When SnCSi2O8 (C2, No. 5) (in the GeCSi2O8 lattice) is calculated with DFT (PBEsol), the computed smallest direct gap is 2.824 eV.

When CaMgCl4 (C2/m) (+2% uniaxial strain along [010]) is calculated with r2SCAN0, the computed smallest direct gap is 7.530 eV.

When YScGa6N8 (C2/m, No. 12) is calculated with HSEsol, the computed smallest direct gap is 1.151 eV.

We ran HSEsol on VCoSi (F-43m, No. 216) (biaxially strained by +1% in the (001) plane) and found that its computed smallest direct gap is 1.833 eV.